Computed values

tetragonal calcium aluminum selenide CaAl2Se4 [#82] was studied in r²SCAN+rVV10, where its stabilisation energy of the self-trapped hole relative to the delocalised hole equals 0.40 eV and its position of the hole polaron level relative to the valence band edge equals 1.12 eV.

Within r2SCAN meta-GGA, farringtonite (tribasic magnesium phosphate) is found to have a stabilisation energy of the self-trapped hole relative to the delocalised hole of 1.01 eV, a position of the hole polaron level relative to the valence band edge of 2.74 eV and a depth of the self-trapped hole level on O of 2.74 eV.

BaSb2O6 [P-31m] was studied in r2SCAN meta-GGA, where its stabilisation energy of the self-trapped hole relative to the delocalised hole equals 0.97 eV and its position of the hole polaron level relative to the valence band edge equals 2.67 eV.

Within r2SCAN meta-GGA, tetragonal LiZnBeAlS4 [#82] is found to have a stabilisation energy of the self-trapped hole relative to the delocalised hole of 0.09 eV and a position of the hole polaron level relative to the valence band edge of 0.88 eV.

orthorhombic Na2Te2O7 [#74] was studied in r2SCAN meta-GGA, where its stabilisation energy of the self-trapped hole relative to the delocalised hole equals 0.79 eV and its position of the hole polaron level relative to the valence band edge equals 1.90 eV.

KNaSn2O2F6 [Pnma] was studied in r2SCAN meta-GGA, where its stabilisation energy of the self-trapped hole relative to the delocalised hole equals 1.48 eV and its position of the hole polaron level relative to the valence band edge equals 3.15 eV.

Within r²SCAN+rVV10, monoclinic BiAsO3 [#14] is found to have a stabilisation energy of the self-trapped hole relative to the delocalised hole of 0.22 eV and a position of the hole polaron level relative to the valence band edge of 0.87 eV.

orthorhombic dipotassium oxalate [#55] was studied in r²SCAN+rVV10, where its stabilisation energy of the self-trapped hole relative to the delocalised hole equals 1.19 eV and its position of the hole polaron level relative to the valence band edge equals 3.14 eV.

orthorhombic Zn(NH2)F [#19] was studied in r2SCAN meta-GGA, where its stabilisation energy of the self-trapped hole relative to the delocalised hole equals 1.03 eV and its position of the hole polaron level relative to the valence band edge equals 3.65 eV.

Within r²SCAN+rVV10, layered α-lithium metaaluminate is found to have a stabilisation energy of the self-trapped hole relative to the delocalised hole of 0.71 eV and a position of the hole polaron level relative to the valence band edge of 2.24 eV.

BaSrO2 [R-3m] was studied in r2SCAN meta-GGA, where its stabilisation energy of the self-trapped hole relative to the delocalised hole equals 0.40 eV and its position of the hole polaron level relative to the valence band edge equals 1.59 eV.

Within r²SCAN+rVV10, tetragonal potassium sodium sulfide KNaS4 [#122] is found to have a stabilisation energy of the self-trapped hole relative to the delocalised hole of 0.40 eV and a position of the hole polaron level relative to the valence band edge of 1.18 eV.

Zn3GaOF7 [Imm2] was studied in r2SCAN meta-GGA, where its stabilisation energy of the self-trapped hole relative to the delocalised hole equals 1.25 eV and its position of the hole polaron level relative to the valence band edge equals 2.70 eV.

triclinic NaHTeOF6 [#1] was studied in r²SCAN+rVV10, where its stabilisation energy of the self-trapped hole relative to the delocalised hole equals 1.90 eV and its position of the hole polaron level relative to the valence band edge equals 3.86 eV.

Within r2SCAN meta-GGA, NaAg2Al3F12 [Cmcm] is found to have a stabilisation energy of the self-trapped hole relative to the delocalised hole of 1.51 eV and a position of the hole polaron level relative to the valence band edge of 3.29 eV.

Within r2SCAN meta-GGA, rhombohedral MgHf(BO3)2 [#148] is found to have a stabilisation energy of the self-trapped hole relative to the delocalised hole of 0.83 eV and a position of the hole polaron level relative to the valence band edge of 2.42 eV.

monoclinic Bi2(SO4)2(S2O3) [#9] was studied in r2SCAN meta-GGA, where its stabilisation energy of the self-trapped hole relative to the delocalised hole equals 1.22 eV and its position of the hole polaron level relative to the valence band edge equals 2.57 eV.

orthorhombic Zn3B4O9 [#35] was studied in r2SCAN meta-GGA, where its stabilisation energy of the self-trapped hole relative to the delocalised hole equals 0.57 eV and its position of the hole polaron level relative to the valence band edge equals 1.81 eV.

Within r2SCAN meta-GGA, alpha-Zn2V2O7 [C2/c] is found to have a stabilisation energy of the self-trapped hole relative to the delocalised hole of 0.10 eV and a position of the hole polaron level relative to the valence band edge of 0.52 eV.

BaMoO2F4 [P1] was studied in r2SCAN meta-GGA, where its stabilisation energy of the self-trapped hole relative to the delocalised hole equals 1.22 eV and its position of the hole polaron level relative to the valence band edge equals 3.06 eV.

orthorhombic AgB3O5 [#33] was studied in r2SCAN meta-GGA, where its stabilisation energy of the self-trapped hole relative to the delocalised hole equals 0.54 eV and its position of the hole polaron level relative to the valence band edge equals 1.33 eV.

monoclinic TiGe2F8 [#14] was studied in r²SCAN+rVV10, where its stabilisation energy of the self-trapped hole relative to the delocalised hole equals 1.70 eV and its position of the hole polaron level relative to the valence band edge equals 3.39 eV.

triclinic Rb3Ba5TiNb3O15(O2) [#1] was studied in r2SCAN meta-GGA, where its stabilisation energy of the self-trapped hole relative to the delocalised hole equals 1.34 eV and its position of the hole polaron level relative to the valence band edge equals 2.71 eV.

monoclinic calcium hafnium oxide Ca2Hf3O8 [#12] was studied in r2SCAN meta-GGA, where its stabilisation energy of the self-trapped hole relative to the delocalised hole equals 0.79 eV, its position of the hole polaron level relative to the valence band edge equals 2.14 eV and its depth of the self-trapped hole level on O equals 2.14 eV.